{"formula": "wurtzite aluminium nitride", "sg": "P6_3mc, #186", "case": "vanadium substitutional on Al, charge +1, spin 1/2, about Cs symmetry, nucleus: Al with 4 N at 1.87 to 1.92 Å, 3.14 Å from the atom with the most spin, mean of 2 alike", "xc": "DD-PBE0 on HSE06 geometries", "remark": "sensitive to the k-mesh", "²⁷Al nuclear quadrupole coupling constant (NQCC) [MHz]": 4.21, "local spin population from Voronoi analysis [electrons]": 0.003}
{"formula": "wurtzite gallium(III) nitride", "case": "complex of a Ga monovacancy and a Si substitutional on Ga (V(Ga)–Si(Ga)), total magnetic moment 2 μB for q = 0 and 1 μB for q = -1", "xc": "HISS", "remark": "the spin is unsure; such values missed their lab check", "vertical emission energy for radiative capture of an electron by the defect in charge state 0 [eV]": 1.39, "optical ionization energy (vertical) for electron detrapping from charge -1 [eV]": 2.84, "vertical PL energy, valence band hole captured by the defect at q = -1 [eV]": 1.22, "vertical photoionization energy for hole emission from charge state 0 [eV]": 2.67}
{"formula": "m-hafnium dioxide", "case": "complex of F in an interstitial position and a Ti substitutional on Hf (F(i)–Ti(Hf)), charge -2, spin 1/2, about C1 symmetry, nucleus: Hf with 7 O at 2.01 to 2.32 Å, 3.72 Å from the atom with the most spin", "xc": "HSE06", "local spin population from Voronoi analysis [electrons]": 0.004, "d-projected spin magnetization within the atom's PAW sphere [electrons]": 0.003}
{"formula": "bare Au(100) following iodine adsorption, 11.9 × 10¹⁴ cm⁻² I added", "case": "reaction I(g) → I(surface), 1.34 nm² supercell", "xc": "rev-vdW-DF2//r2SCAN+rVV10", "remark": "r2SCAN+rVV10 missed its lab check; a lower structure may exist; a rebuilt layer, which a real surface needn't reach", "average reaction energy from zero to this coverage [eV]": -1.87}
{"formula": "reaction IrO(Cp)* → Ir(Cp)* + O* on Ir(111)", "xc": "harmonic transition-state theory on RPBE//rev-vdW-DF2", "remark": "an adsorbate's ring lies on the surface, and has nearly left its metal; the barrier may be far too high, as the path may not begin at the reactant's lowest pose", "decadic logarithm of the forward rate coefficient in s⁻¹ at 200 °C": 12.1, "decadic logarithm of the forward rate coefficient in s⁻¹ at 300 °C": 12.5, "decadic logarithm of the forward rate coefficient in s⁻¹ at 400 °C": 12.8}
{"formula": "gaseous Ru(hfac)(CO)2", "case": "name: dicarbonyl(hexafluoroacetylacetonato)ruthenium", "xc": "ωB97M-V//ωB97X-D3(BJ)", "remark": "not checked against measurements", "EA (adiabatic) [eV]": 2.41}
{"formula": "Ru(acac)3* → Ru(CH3C(O)CHC(CH2)O)(acac)2* + H* on B-modified Ru(10-15) (B coverage 10.6 nm⁻²)", "case": "1.69 nm² cell, acac: acetylacetonate", "xc": "harmonic transition-state theory on rev-vdW-DF2", "remark": "this method missed its lab check on clean surfaces' barriers; the surface itself rearranges; the search may have missed a lower arrangement of the layer; may be too fast, as any rise to the separated fragments isn't counted", "log10 of the probability of reaction per surface impingement from the gas at 300 °C": 0.0}
{"formula": "h-boron nitride", "sg": "P6_3/mmc, #194", "case": "complex of a B monovacancy and a C substitutional on N (V(B)–C(N)), at the measured lattice, charge -1, spin 1/2, about C1 symmetry, nucleus: N with 3 B at 1.44 to 1.47 Å, 2.79 Å from the atom with the most spin", "xc": "HSE06", "remark": "a lower, rearranged state exists", "¹⁴N Fermi contact hyperfine constant [MHz]": 0.69, "¹⁴N anisotropic hyperfine constant b (A∥ = a + 2b) [MHz]": 1.54, "¹⁴N nuclear quadrupole coupling constant [MHz]": -0.58, "EFG asymmetry (Vxx − Vyy)/Vzz": 0.39, "local spin population from Voronoi analysis [electrons]": 0.028, "s-projected spin magnetization within the atom's PAW sphere [electrons]": 0.001}
{"formula": "bare Cu(111)", "case": "surface Cu atom (bonded to 9 Cu, and to O of the adsorbate; 0.1 Å above the adsorbate-free surface's top heavy atom) beside intact adsorbed SiMe3(OH), coverage 1.14 per nm²", "xc": "r2SCAN+rVV10", "shortest Cu–Cu bond [Å]": 2.53, "maximum bond distance r_max(Cu–Cu) [Å]": 2.56, "Cu–O bond length to the adsorbate [Å]": 2.16}
{"formula": "aqueous-phase attack of the OH⁻ ion that cleaves the Si–N bond of Si(NH2)2(OH)-NHSiH3 (a cluster representing silicon nitride)", "case": "4 additional explicit water molecules, 1 M etchant, associative mechanism", "xc": "LC-ωPBE-D3(BJ)/SMD//B3LYP-D4", "remark": "this method missed its lab check", "free energy of the adduct INT4 relative to the isolated reactants at 25 °C [kJ mol⁻¹]": 25.9, "ΔG for forming the fifth intermediate, an adduct, from the separate reactants at 25 °C [kJ mol⁻¹]": 28.9, "Gibbs energy of the sixth activated complex (Si-N cleavage) minus the summed Gibbs energies of the isolated reactants at 25 °C [kJ mol⁻¹]": 30.6, "free energy of the product complex with respect to the isolated reactants at 25 °C [kJ mol⁻¹]": -22.3}
{"formula": "the reaction SiH3CH3* → SiH2CH3* + H* on Ni/Si-terminated NiSi(111) precovered with 2.6 PF3 per nm²", "case": "1.16 nm² cell", "xc": "harmonic transition-state theory on rev-vdW-DF2", "remark": "this method missed its lab check on clean surfaces' barriers", "decadic logarithm of the forward rate coefficient in s⁻¹ at 200 °C": 6.9, "decadic logarithm of the forward rate coefficient in s⁻¹ at 300 °C": 7.7, "decadic logarithm of the forward rate coefficient in s⁻¹ at 400 °C": 8.3, "decadic logarithm of the reactive sticking coefficient at 300 °C in the absence of blocking by the layer": -4.8}
{"formula": "alpha-quartz germanium oxide", "sg": "P3_121, #152", "case": "complex of a Si substitutional on Ge and a F substitutional on O (Si(Ge)–F(O)), charge 0, spin 1/2, about C1 symmetry, nucleus: O with 2 Ge at 1.74 to 1.77 Å, 1.77 Å from the atom with the most spin", "xc": "PBEsol on HSE06 geometries", "remark": "this charge is never the stable one", "isotropic ¹⁷O HFCC [MHz]": -80.9, "¹⁷O anisotropic HFCC A_aniso (A∥ = A_iso + 2A_aniso) [MHz]": -18.8, "oxygen-17 quadrupole coupling constant (QCC) [MHz]": -6.61, "local spin population from Voronoi analysis [electrons]": 0.120}